Calculated properties

Crystal & Space group & System & Theory & Result & lab value \\
\hline
wurtzite HgSe & P63mc & (11-20) surface, 8.9 Å film & HSE06 hybrid DFT & calculated direct band gap 1.544 eV & bulk HgSe (F-43m): band gap = 0.0 eV (zero-gap material) \\
Bi6SSe2Te6 & - & 2D sheet & DFT (PBE) & conduction band minimum below the vacuum level 4.57 eV & - \\